Computed values

## low-density amorphous InGaZnO4 (5.53 g/cm³), In atom (bonded to 5 O; 3.82 Å from the defect) at an O vacancy (charge +2; the missing O was bonded to 2 In and 2 Ga; nearest metals In at 2.3 Å, Ga at 2.5 Å, In at 2.6 Å, Ga at 3.0 Å and Ga at 3.3 Å)
LAK on r²SCAN geometries results
remark: such values missed their lab check, which had only other elements; a learned potential made the glass
C_Q(¹¹⁵In): -242 MHz